{"formula": "La7YZr6N14", "sg": "R-3", "xc": "DFT-r2SCAN", "density [g/cm³]": 7.20, "energy above competing phases [meV/atom]": 10, "cohesive energy [eV/atom]": 6.49, "states at Fermi level [per eV per atom]": 0.26}